a (11$\bar{2}$0)-oriented PtRu surface (space group P$\bar{6}$m2) (thickness t = 6.9 Å) was studied in LDA (remark: doubtful: it includes the strain energy of another functional's geometry), where its surface energy equals 2.83 J/m².
Within HISS, the (10-11) surface of Ni3Sn2 (space group R-3m) (4.4 Å film) (remark: doubtful: it includes the strain energy of another functional's geometry) is found to have a surface energy of 1.42 J/m².
a (010)-oriented Ca$_{2}$N$_{2}$S surface (space group C2/c) (thickness t = 3.9 Å) was studied in PET-MAD-S 1.6 (machine-learned potential), where its surface energy equals 0.84 J/m².
Within HSE06, a (110)-oriented BiAsSe surface (space group Pnma) (thickness t = 3.5 Å) (remark: doubtful: it includes the strain energy of another functional's geometry) is found to have a surface energy of 0.26 J/m².